Task: estimate the r²SCAN+U result for Ag2FeNpO6 (space group C2/m, no. 12).
Answer: number of 5f electrons per neptunium atom in filled states 3.5, barycentre of the filled part of the Np 5f band referenced to the valence band edge E_v -2.45 eV, number of 2p electrons per oxygen atom in filled states 4.7 and barycentre of the filled part of the O 2p band referenced to the valence band edge E_v -2.96 eV

Q: What does r²SCAN+rVV10 give for La2ZnSnBi3 (space group P-4m2, no. 115)?
A: The mean net atomic charge of La from Bader analysis is 1.45 e, the mean net atomic charge of Zn from Bader analysis is -0.05 e, the mean net atomic charge of Sn from Bader analysis is -0.42 e and the mean net atomic charge of Bi from Bader analysis is -0.81 e.

Q: What does r²SCAN+rVV10 give for Na4Cd3(CO3)4(OH)2 (space group P21/c, no. 14)?
A: The minimum hydrogen–oxygen bond distance d_min is 0.98 angstrom, the minimum carbon–oxygen bond distance d_min is 1.26 angstrom, the minimum cadmium–oxygen bond distance d_min is 2.19 angstrom and the minimum sodium–oxygen bond distance d_min is 2.30 angstrom.

Q: What does r2SCAN meta-GGA give for Y5Co3 (space group I4/mcm, no. 140)?
A: The mean atoms-in-molecules (AIM) basin volume for Y is 19.2 Å^3 and the mean atoms-in-molecules (AIM) basin volume for Co is 29.4 Å^3.